First-principles data

formula & space group & case & method & remark & result \\
\hline
3R-Nb2CS2 & - & - & vdW-DF-cx & - & density of states within about 0.2 eV of the Fermi energy 0.324 states/eV per atom \\
tetragonal Ta-Pt compound TaPt7 & I4/mmm & - & PBEsol+SOC & doubtful & density of states within about 0.2 eV of the Fermi energy 0.790 states/eV per atom \\
tetragonal V-Ru compound V5Ru3 & P4/mmm & +0.75% biaxial strain in the (001) plane & vdW-DF3-opt2 & - & density of states within about 0.2 eV of the Fermi energy 1.125 states/eV per atom \\
V3Al & P4/mmm & - & DFT (PBEsol) & - & density of states within about 0.2 eV of the Fermi energy 0.898 states/eV per atom; mean Fermi velocity ⟨vF⟩ 2.229 10⁵ m/s; energy difference ΔE with respect to the P63/mmc phase -66.22 meV atom⁻¹ \\
cubic MoTlF6 (molybdenum thallium fluoride) & Fm-3m & - & TASK & - & density of states within about 0.2 eV of the Fermi energy 1.046 states/eV per atom; spin polarization around the Fermi energy 100 %; maximum spin magnetic moment on a single atom 0.966 Bohr magnetons \\
hexagonal Ba2PdNiSb2 (barium palladium nickel antimonide) & P-6m2 & - & DFT (PBEsol) & - & density of states within about 0.2 eV of the Fermi energy 0.893 states/eV per atom; spin polarization around the Fermi energy -10.64 %; Voigt–Reuss–Hill shear modulus 21.53 GPa; modulus of elasticity (Hill average) 57.39 GPa; elastic stiffness constant C11 100.8 GPa; elastic stiffness constant C12 69.79 GPa \\
tetragonal V-Cr-Sn compound VCr5Sn2 & P-4m2 & on the lattice of VMo5Sn2 & DFT (PBEsol) & doubtful & density of states within about 0.2 eV of the Fermi energy 1.099 states/eV per atom; spin polarization around the Fermi energy 27.63 %; maximum spin magnetic moment on a single atom 2.043 Bohr magnetons \\
orthorhombic Cu-Co-Ni compound CuCo3Ni2 & Amm2 & - & DFT (PBEsol) & - & density of states within about 0.2 eV of the Fermi energy 1.065 states/eV per atom; spin polarization around the Fermi energy -70.36 %; maximum spin magnetic moment on a single atom 1.721 Bohr magnetons \\
MoSeTe & C2/m & - & r2SCAN+D3(BJ) & - & density of states within about 0.2 eV of the Fermi energy 0.276 states/eV per atom; energy difference ΔE with respect to the P1 phase -53.48 meV atom⁻¹ \\
Au2NiSn & R3m & +1.8% shear strain between [1-100] and [0001] & HISS & - & density of states within about 0.2 eV of the Fermi energy 0.335 states/eV per atom; mean Fermi velocity ⟨vF⟩ 9.549 10⁵ m/s; strain energy Es 0.320 meV atom⁻¹; shear stress component 0.257 GPa \\
monoclinic copper gallium telluride (CuGaTe2) & Pm & -1.6% biaxial strain in the (001) plane & rMS-RPBEl & - & density of states within about 0.2 eV of the Fermi energy 0.050 states/eV per atom \\
Hf4Ga2GeC & P-3m1 & - & HSE06 hybrid DFT & - & density of states within about 0.2 eV of the Fermi energy 0.443 states/eV per atom \\
hexagonal Co-Pd-Cu compound Co4PdCu & P-6 & -0.8% uniaxial strain along [11-20] & DFT (PBEsol) & - & density of states within about 0.2 eV of the Fermi energy 0.914 states/eV per atom; spin polarization around the Fermi energy -68.68 %; maximum spin magnetic moment on a single atom 1.764 Bohr magnetons; strain energy Es 0.499 meV atom⁻¹; tension-positive uniaxial stress -1.781 GPa \\
tetragonal Bi2Sc2O (bismuth scandium oxide) & P4/mmm & at 8 GPa & PBEsol+SOC & - & density of states within about 0.2 eV of the Fermi energy 0.788 states/eV per atom \\
Mg7Sn & P-6m2 & - & HSE06 hybrid DFT & doubtful & density of states within about 0.2 eV of the Fermi energy 0.283 states/eV per atom \\
tetragonal Nb-Rh compound NbRh & P4/mmm & - & LDA (VWN) & - & density of states within about 0.2 eV of the Fermi energy 0.810 states/eV per atom; mean Fermi velocity ⟨vF⟩ 6.199 10⁵ m/s \\
Hf5TaSiC3 & P3m1 & - & r2SCAN meta-GGA & - & density of states within about 0.2 eV of the Fermi energy 0.437 states/eV per atom \\
rhombohedral Sn3Si2 (tin silicide) & R-3m & at 1.5 GPa & DFT (PBEsol) & - & density of states within about 0.2 eV of the Fermi energy 0.078 states/eV per atom \\
V2Ta5 & I4/mmm & - & MGGAC & - & density of states within about 0.2 eV of the Fermi energy 1.334 states/eV per atom \\
Sr2PtCu & P63/mmc & +3% biaxial strain in the (0001) plane & r2SCAN meta-GGA & - & density of states within about 0.2 eV of the Fermi energy 0.660 states/eV per atom; strain energy Es 17.55 meV atom⁻¹; mean in-plane stress (negative in compression) 2.760 GPa \\
tetragonal Hf-Au-Zn compound HfAu5Zn4 & P4/mmm & +1% biaxial strain in the (001) plane & r2SCAN meta-GGA & - & density of states within about 0.2 eV of the Fermi energy 0.371 states/eV per atom; mean in-plane stress (negative in compression) 0.792 GPa \\
orthorhombic HfTiTa2Si4 (hafnium titanium tantalum silicide) & Pmmm & - & optB88-vdW & - & density of states within about 0.2 eV of the Fermi energy 0.490 states/eV per atom \\
B2 IrAl & - & at 12 GPa & r2SCAN meta-GGA & - & density of states within about 0.2 eV of the Fermi energy 0.217 states/eV per atom; mean Fermi velocity ⟨vF⟩ 5.075 10⁵ m/s \\
tetragonal La-Ru-Ga compound LaRuGa3 & I4mm & - & MS-B86bl & - & density of states within about 0.2 eV of the Fermi energy 0.587 states/eV per atom \\
monoclinic Ba2Ag2Zn4GaPb & C2 & -1.6% uniaxial strain along [010] & DFT (PBEsol) & - & density of states within about 0.2 eV of the Fermi energy 0.459 states/eV per atom; strain energy Es 0.773 meV atom⁻¹; tension-positive uniaxial stress -0.735 GPa \\
tetragonal TiFe2AlO6 (titanium iron aluminum oxide) & P4/mmm & - & r2SCAN meta-GGA & - & density of states within about 0.2 eV of the Fermi energy 0.530 states/eV per atom; spin polarization around the Fermi energy 27.69 %; maximum spin magnetic moment on a single atom 3.041 Bohr magnetons \\
cubic BaCaSnBiO6 & F-43m & - & DFT (PBEsol) & - & density of states within about 0.2 eV of the Fermi energy 0.108 states/eV per atom \\
trigonal Ir-Cu-Al compound Ir2Cu3Al3 & P3m1 & +1.5% biaxial strain in the (0001) plane, other dimensions held & DFT (PBEsol) & - & density of states within about 0.2 eV of the Fermi energy 0.321 states/eV per atom; strain energy Es 6.719 meV atom⁻¹ \\
Au6In & R-3 & - & DFT (PBEsol) & - & density of states within about 0.2 eV of the Fermi energy 0.339 states/eV per atom \\
trigonal BaIrRhO6 (barium iridium rhodium oxide) & P312 & at 8 GPa & LAK & doubtful: the average over energy may be far from the value at the Fermi level itself, and can even change the other way & density of states within about 0.2 eV of the Fermi energy 0.363 states/eV per atom \\
Cu2InMnSe4 & I-42m & - & r2SCAN meta-GGA & - & density of states within about 0.2 eV of the Fermi energy 0.372 states/eV per atom; spin polarization around the Fermi energy 93.68 %; maximum spin magnetic moment on a single atom 4.207 Bohr magnetons \\
rhombohedral Sb2B2N3P & R3m & - & rev-vdW-DF2 & doubtful: the average over energy may be far from the value at the Fermi level itself, and can even change the other way & density of states within about 0.2 eV of the Fermi energy 0.275 states/eV per atom \\